Computed values

We ran MVS on Be₂CuScTe₄ [Ama2, orthorhombic] and found that its computed band-gap energy is 1.23 eV.

When Mn2Co3Si [P63/mmc] is calculated with MACE-MPA-0 (machine-learned potential), the compression modulus is 152 GPa.

When Cd₂Sc₃AlO₈ [R3̄m, rhombohedral] is calculated with WC, the computed band-gap energy is 2.40 eV.

We ran DFT-PBEsol on CoNi₃Se₄ [P4̄3m, cubic] (remark: without LO-TO splitting) and found that its highest phonon wavenumber at q = 0 (without LO–TO splitting) is 289 cm^-1.

When Fe6NiIrAl8 [I4/mmm] is calculated with PET-OMat-S (machine-learned potential), the E_form is -0.45 eV/atom.

We ran DFT-r2SCAN on V₈Cr [I4/mmm, tetragonal] and found that its density is 6.514 g/cc, its average distance from each atom to its closest neighbor is 2.539 angstrom, its a-axis length is 8.904 angstrom, its lattice parameter c is 2.955 angstrom and its average distance from the V site to its 14 nearest neighbors is 2.740 angstrom.

We ran SOGGA on In₄GaAsSb₄ [Imm2, orthorhombic] and found that its E_form is -0.04 eV/atom.

When NaBSe2 [I-42d] is calculated with DFT-PBEsol, the density is 4.096 g/cc, the average distance from each atom to its closest neighbor is 2.273 angstrom, the a-axis length is 6.232 angstrom, the lattice parameter c is 8.005 angstrom and the average distance from the Na site to its 4 nearest neighbors is 2.852 angstrom.

When Mo4RhPt [F-43m] is calculated with PET-OMat-S (machine-learned potential), the compression modulus is 220 GPa.

We ran TASK on C₆H₁₈Cr₂N₁₂ [R3̄, rhombohedral] (pressurized to 4 GPa) and found that its computed band-gap energy is 2.95 eV.

We ran mBJ on LiBa₄Ta₃O₁₂ [Im3̄m, cubic] (remark: doubtful) and found that its hole conductivity effective mass (directional harmonic mean) is 2.381 mₑ.

We ran DFT (LDA) on W₂RuCo₅ [Amm2, orthorhombic] (+1.5% axial strain in the [010] direction) and found that its D(E) averaged from about 0.2 eV below to about 0.2 eV above EF is 0.870 states/eV per atom, its E_strained − E_unstrained is 3.633 meV atom⁻¹ and its longitudinal stress in uniaxial tension (+) or compression (−) is 6.347 GPa.

When Sc2Pd6B [Fm-3m] is calculated with DFT-PBEsol, the average volume per atom is 14.7 Å³ per atom.

We ran DFT-PBEsol on NbAlF₃ [Pm3̄m, cubic] (at the lattice parameters of NbInF₃) and found that its D(E) averaged from about 0.2 eV below to about 0.2 eV above EF is 1.250 states/eV per atom.

When CdHgZn2S4 [I-42m] is calculated with HLE17, the computed band-gap energy is 1.96 eV.

We ran DFT-PBEsol on Ti₂N₂S [Cmc2₁, orthorhombic] (+2% axial strain in the [001] direction) and found that its computed band-gap energy is 1.33 eV.

When CaCu4SbAs [Cmmm] (at 12 GPa) is calculated with DFT-PBEsol, the reflectance at 589 nm is 53.18 %, the index of refraction n for 589 nm light is 3.481, the Im(ñ) at 589 nm is 3.108, the index of refraction n for 193 nm light is 1.573 and the Im(ñ) at 193 nm is 1.986.

When BaTiS4 [C2/c] is calculated with MACE-MPA-0 (machine-learned potential), the wavenumber of the lowest-lying optical phonon at the Brillouin zone centre (negative if imaginary) is 44.01 cm^-1.

When UReB₃ [P6₃/mmc, hexagonal] (+3.6% biaxial (0001) strain at constant perpendicular cell length) is calculated with DFT-r2SCAN (remark: without LO-TO splitting), the highest phonon wavenumber at q = 0 (without LO–TO splitting) is 847 cm^-1.

We ran TM on anti-ReO3-type Na₃N and found that its D(E) averaged from about 0.2 eV below to about 0.2 eV above EF is 0.724 states/eV per atom and its mean Fermi velocity ⟨vF⟩ is 1.261 10⁵ m/s.

When FeHg₂Al₃Ga₃ [P6̄2m, hexagonal] is calculated with DFT-r2SCAN (remark: doubtful), the average volume per atom is 17.4 Å³ per atom.

When Au₇Si [Fm3̄m, cubic] is calculated with PET-OMat-S (machine-learned potential), the E_form is 0.08 eV/atom.

When GdInS₂ [R3̄m, rhombohedral] is calculated with DFT-PBEsol, the elastic modulus C44 is 26.08 GPa, the maximum local spin moment is 6.771 μ_B, the Poisson's ratio νH in the Hill approximation is 0.265, the vL (polycrystal) is 3.805 km s⁻¹, the vt (polycrystal) is 2.153 km s⁻¹ and the elastic-constant Debye temperature TD is 243.8 K.

We ran DFT-r2SCAN on MgLa₄Ag₂Zn [R3̄m, rhombohedral] (at the lattice parameters of MgSc₄Ag₂Zn) and found that its D(E) averaged from about 0.2 eV below to about 0.2 eV above EF is 0.779 states/eV per atom, its elastic modulus C11 is 204.0 GPa, its elastic modulus C12 is 142.8 GPa, its elastic modulus C13 is 99.60 GPa, its elastic modulus C33 is 227.7 GPa and its elastic modulus C44 is 11.19 GPa.